Relaxed structures from a DFT study of a free-standing (100) film of 6 cation layers cut from rutile (P42/mnm) SnO2; 2×1 cell, with 2 NH3 taken up on each face per 30 Å² cell

They can include metastable forms, forms that only their symmetry keeps from distorting, and reference structures, such as a clean host or a free molecule. Many lattices were held, and may come from another functional. Learned potentials proposed many of the starting structures, and made any amorphous part.

A film (12 H, 4 N, 24 O and 12 Sn atoms), relaxed in r2SCAN+rVV10:
52
Lattice="6.4011 0 0 0 4.7479 0 0 0 30.8" pbc="T T F"
H 3.767 1.057 7.044
H 0.202 1.292 7.022
H 2.459 1.966 7.507
N 3.326 1.543 7.818
N 0.074 1.654 7.961
H 5.669 2.293 7.985
H 3.917 2.347 8.103
H 0.845 2.316 8.194
O 1.6 3.895 8.453
O 4.8 3.882 8.452
Sn 0.002 4.727 9.435
Sn 3.195 4.713 9.436
O 4.799 0.957 10.343
O 1.613 0.96 10.352
O 0.006 3.289 10.901
O 3.208 3.292 10.91
Sn 1.608 2.366 11.834
Sn 4.808 2.364 11.831
O 0.007 1.442 12.752
O 3.209 1.446 12.759
O 1.607 3.82 13.283
O 4.809 3.819 13.282
Sn 0.007 4.742 14.207
Sn 3.209 4.741 14.207
O 1.608 0.915 15.131
O 4.809 0.914 15.133
O 0.008 3.289 15.659
O 3.208 3.289 15.659
Sn 1.608 2.368 16.583
Sn 4.808 2.369 16.584
O 0.008 1.449 17.509
O 3.209 1.448 17.509
O 1.608 3.822 18.034
O 4.809 3.82 18.037
Sn 0.008 4.742 18.959
Sn 3.208 4.741 18.96
O 1.608 0.92 19.887
O 4.808 0.919 19.89
O 0.009 3.337 20.443
O 3.203 3.335 20.446
Sn 1.597 2.348 21.359
Sn 4.801 2.354 21.358
O 0 1.523 22.342
O 3.201 1.518 22.343
H 2.378 4.706 22.639
H 5.623 4.694 22.604
N 1.705 3.968 22.922
N 4.885 4.009 22.864
H 4.068 4.625 22.914
H 0.862 4.509 23.101
H 2.024 3.527 23.778
H 5.087 3.619 23.778

A film (12 H, 4 N, 24 O and 12 Sn atoms), relaxed in r2SCAN+rVV10:
52
Lattice="6.4011 0 0 0 4.7479 0 0 0 30.8" pbc="T T F"
H 0.35 1.202 7.025
H 3.535 1.212 7.025
H 2.46 2.213 7.82
H 5.66 2.201 7.799
N 0.088 1.616 7.913
N 3.286 1.62 7.92
H 0.796 2.325 8.189
H 4.001 2.323 8.192
O 1.595 3.893 8.461
O 4.796 3.893 8.461
Sn 3.193 4.724 9.445
Sn 6.393 4.724 9.445
O 1.599 0.958 10.36
O 4.8 0.958 10.36
O 0.002 3.29 10.911
O 3.202 3.29 10.911
Sn 1.602 2.367 11.841
Sn 4.803 2.367 11.841
O 0.002 1.448 12.766
O 3.203 1.448 12.766
O 1.602 3.823 13.286
O 4.803 3.823 13.286
Sn 0.002 4.741 14.213
Sn 3.203 4.742 14.213
O 1.602 0.912 15.139
O 4.803 0.912 15.139
O 0.002 3.286 15.66
O 3.203 3.286 15.66
Sn 1.602 2.368 16.586
Sn 4.803 2.368 16.586
O 0.002 1.45 17.513
O 3.203 1.45 17.513
O 1.602 3.822 18.033
O 4.803 3.822 18.034
Sn 0.002 4.741 18.958
Sn 3.202 4.741 18.958
O 1.602 0.917 19.888
O 4.802 0.916 19.889
O 0 3.333 20.439
O 3.199 3.332 20.44
Sn 1.592 2.35 21.355
Sn 4.793 2.352 21.355
O 3.195 1.519 22.339
O 6.396 1.52 22.338
H 2.391 4.7 22.616
H 5.605 4.697 22.604
N 1.689 3.986 22.892
N 4.883 3.999 22.873
H 0.857 4.563 23.017
H 4.06 4.6 22.957
H 1.961 3.567 23.775
H 5.117 3.597 23.775
